Calculated properties

At the r2SCAN with a full core hole level, an O atom (neighbours Ga at 1.82 Å (which has 3 O), Zn at 1.94 Å (4 O), In at 2.07 Å (5 O); 2.84 Å from the defect) at an O vacancy (charge 0; the missing O was bonded to 2 In and 1 Ga; nearest metals In at 1.7 Å, Ga at 1.7 Å, In at 1.8 Å, Zn at 3.4 Å and In at 3.8 Å) in amorphous InGaZnO4 of low density (4.75 g/cm³) (remark: such values missed their lab check; a learned potential made the glass) shows a shift of the onset of the O K-edge absorption (relative to the same atom without the defect) of -0.54 eV and a shift of the centroid of the O K-edge absorption (relative to the same atom without the defect) of 0.14 eV. At the LAK with a full core hole on r2SCAN geometries level, an O atom (neighbours Ga at 1.92 Å (which has 4 O), Zn at 1.99 Å (4 O), Zn at 2.01 Å (4 O), Zn at 2.07 Å (4 O); 2.55 Å from the defect) at an O vacancy (charge +2; the missing O was bonded to 4 Zn; nearest metals Zn at 2.2 Å, Zn at 2.3 Å, Zn at 2.5 Å, Zn at 2.6 Å and Zn at 2.7 Å) in amorphous phase of In-Ga-Zn-O with 1:3:6 cation stoichiometry (remark: such values missed their lab check; a learned potential made the glass) shows a shift of the onset of the O K-edge absorption (relative to the same atom without the defect) of -0.42 eV and a shift of the centroid of the O K-edge absorption (relative to the same atom without the defect) of 0.06 eV. At the r2SCAN with a full core hole level, an O atom (neighbours Ga at 1.86 Å (which has 4 O), Zn at 2.09 Å (3 O), In at 2.12 Å (6 O), Zn at 2.13 Å (4 O); 3.5 Å from the defect) at an O vacancy (charge 0; the missing O was bonded to 3 In and 1 Zn; nearest metals In at 1.8 Å, Zn at 1.8 Å, In at 2.2 Å, In at 2.9 Å and Zn at 3.7 Å) in amorphous phase of In-Ga-Zn-O with 1:1:2 cation stoichiometry (remark: such values missed their lab check; a learned potential made the glass) shows a shift of the onset of the O K-edge absorption (relative to the same atom without the defect) of 0.08 eV and a shift of the centroid of the O K-edge absorption (relative to the same atom without the defect) of 0.03 eV. At the r2SCAN with a full core hole level, an O atom (of a hydroxyl; neighbours Zn at 2.02 Å (which has 4 O), Zn at 2.09 Å (5 O), In at 2.17 Å (6 O); H at 0.996 Å; 1.0 Å from the defect) at interstitial H (charge +1; as a hydroxyl; nearest metals Zn at 2.4 Å, In at 2.6 Å, Zn at 2.6 Å, Ga at 2.7 Å and In at 2.8 Å) in amorphous phase of In-Ga-Zn-O with 2:1:1 cation stoichiometry (remark: such values missed their lab check; a learned potential made the glass; includes a lasting rearrangement of the glass) shows a shift of the onset of the O K-edge absorption (relative to the same atom without the defect) of 1.76 eV and a shift of the centroid of the O K-edge absorption (relative to the same atom without the defect) of 1.15 eV. At the LAK with a full core hole on r2SCAN geometries level, an O atom (of a hydroxyl; neighbours In at 2.18 Å (which has 6 O), In at 2.19 Å (6 O); H at 0.981 Å; 0.98 Å from the defect) at interstitial H (charge +1; as a hydroxyl; nearest metals In at 2.7 Å, In at 2.7 Å, In at 2.7 Å, Ga at 3.0 Å and In at 3.3 Å) in a-InGaO (In:Ga = 1:1) (remark: such values missed their lab check; a learned potential made the glass) shows a shift of the onset of the O K-edge absorption (relative to the same atom without the defect) of 1.77 eV and a shift of the centroid of the O K-edge absorption (relative to the same atom without the defect) of 1.08 eV. At the LAK with a full core hole on r2SCAN geometries level, an O atom (of a hydroxyl; neighbours Zn at 1.92 Å (which has 4 O), Zn at 1.99 Å (5 O); H at 0.964 Å; 0.96 Å from the defect) at interstitial H (charge +1; as a hydroxyl; nearest metals Zn at 2.4 Å, Zn at 2.5 Å, Zn at 2.7 Å, Ga at 3.1 Å and Ga at 3.1 Å) in amorphous In-Ga-Zn oxide (In:Ga:Zn = 1:2:1) (remark: such values missed their lab check; a learned potential made the glass) shows a shift of the onset of the O K-edge absorption (relative to the same atom without the defect) of 0.89 eV and a shift of the centroid of the O K-edge absorption (relative to the same atom without the defect) of 0.59 eV. According to LAK with a full core hole on r2SCAN geometries, an O atom (neighbours Zn at 1.99 Å (which has 3 O), In at 2.08 Å (5 O), In at 2.11 Å (5 O), Zn at 2.42 Å (4 O); 2.39 Å from the defect) at an O vacancy (charge 0; the missing O was bonded to 1 In and 3 Zn; nearest metals Zn at 1.5 Å, Zn at 1.7 Å, Zn at 1.7 Å, Zn at 2.7 Å and In at 3.0 Å) in a-InZnO (In:Zn = 1:1) (remark: such values missed their lab check; a learned potential made the glass; it may ionize in a larger cell; includes a lasting rearrangement of the glass) has a shift of the onset of the O K-edge absorption (relative to the same atom without the defect) of -0.65 eV and a shift of the centroid of the O K-edge absorption (relative to the same atom without the defect) of -0.25 eV. According to LAK with a full core hole on r2SCAN geometries, an O atom (of a hydroxyl; neighbours In at 2.16 Å (which has 6 O), In at 2.17 Å (6 O), In at 2.38 Å (5 O); H at 1.003 Å; 1.0 Å from the defect) at interstitial H (charge +1; as a hydroxyl; nearest metals Zn at 2.4 Å, In at 2.7 Å, In at 2.9 Å, In at 2.9 Å and In at 2.9 Å) in amorphous phase of In-Ga-Zn-O with 5:1:3 cation stoichiometry (remark: such values missed their lab check; a learned potential made the glass; includes a lasting rearrangement of the glass) has a shift of the onset of the O K-edge absorption (relative to the same atom without the defect) of 1.87 eV and a shift of the centroid of the O K-edge absorption (relative to the same atom without the defect) of 1.25 eV. According to r2SCAN with half a core hole, an O atom (neighbours Ga at 1.82 Å (which has 4 O), Zn at 1.94 Å (4 O), Zn at 1.98 Å (4 O); 2.89 Å from the defect) at an O vacancy (charge +2; the missing O was bonded to 3 Ga; nearest metals Ga at 2.3 Å, Ga at 2.6 Å, Ga at 2.8 Å, Ga at 2.8 Å and Zn at 2.9 Å) in amorphous phase of In-Ga-Zn-O with 1:3:2 cation stoichiometry (remark: such values missed their lab check; a learned potential made the glass) has a shift of the onset of the O K-edge absorption (relative to the same atom without the defect) of -0.06 eV and a shift of the centroid of the O K-edge absorption (relative to the same atom without the defect) of -0.15 eV. According to r2SCAN with a full core hole, an O atom (of a hydroxyl; neighbours In at 2.23 Å (which has 6 O), In at 2.32 Å (6 O), In at 2.33 Å (6 O); H at 0.970 Å; 0.97 Å from the defect) at interstitial H (charge +1; as a hydroxyl; nearest metals In at 2.5 Å, In at 2.6 Å, In at 2.7 Å, In at 2.8 Å and In at 3.0 Å) in In₂O₃ (amorphous) (remark: such values missed their lab check; a learned potential made the glass) has a shift of the onset of the O K-edge absorption (relative to the same atom without the defect) of 1.93 eV and a shift of the centroid of the O K-edge absorption (relative to the same atom without the defect) of 0.83 eV. At the LAK with a full core hole on r2SCAN geometries level, an O atom (neighbours In at 2.01 Å (which has 5 O), In at 2.07 Å (5 O), In at 2.08 Å (6 O); 2.83 Å from the defect) at an O vacancy (charge 0; the missing O was bonded to 3 In; nearest metals In at 1.7 Å, In at 1.8 Å, In at 2.2 Å, In at 3.2 Å and Ga at 3.6 Å) in amorphous phase of In-Ga-Zn-O with 3:1:1 cation stoichiometry (remark: such values missed their lab check; a learned potential made the glass) shows a shift of the onset of the O K-edge absorption (relative to the same atom without the defect) of -0.37 eV and a shift of the centroid of the O K-edge absorption (relative to the same atom without the defect) of 0.05 eV. At the r2SCAN with half a core hole level, an O atom (neighbours In at 2.09 Å (which has 5 O), In at 2.18 Å (5 O), In at 2.27 Å (5 O), In at 2.41 Å (5 O); 2.61 Å from the defect) at an O vacancy (charge 0; the missing O was bonded to 2 In and 1 Ga; nearest metals In at 1.6 Å, In at 1.8 Å, Ga at 2.8 Å, In at 3.2 Å and In at 3.9 Å) in amorphous In-Ga-Zn oxide (In:Ga:Zn = 4:1:1) (remark: such values missed their lab check; a learned potential made the glass; includes a lasting rearrangement of the glass) shows a shift of the onset of the O K-edge absorption (relative to the same atom without the defect) of -0.12 eV and a shift of the centroid of the O K-edge absorption (relative to the same atom without the defect) of -0.42 eV. According to LAK with a full core hole on r2SCAN geometries, an O atom (of a hydroxyl; neighbours In at 2.32 Å (which has 6 O), In at 2.34 Å (6 O), In at 2.36 Å (6 O); H at 0.972 Å; 0.97 Å from the defect) at interstitial H (charge +1; as a hydroxyl; nearest metals In at 2.6 Å, In at 2.6 Å, In at 2.7 Å, In at 3.1 Å and In at 3.3 Å) in amorphous phase of In-Ga-Zn-O with 3:1:2 cation stoichiometry (remark: such values missed their lab check; a learned potential made the glass) has a shift of the onset of the O K-edge absorption (relative to the same atom without the defect) of 2.36 eV and a shift of the centroid of the O K-edge absorption (relative to the same atom without the defect) of 0.78 eV.